Simulation summary

According to r2SCAN meta-GGA, the (010) surface of ZrIr (Cmcm) (ending in Zr over Ir) has a workfunction of 3.84 eV. According to r2SCAN meta-GGA, the (100) Ba₂MgUO₆ surface (Fm3̄m) (half a plane of Ba₂O₂ termination above MgUO₄) has a γ_surf of 1.08 J/m².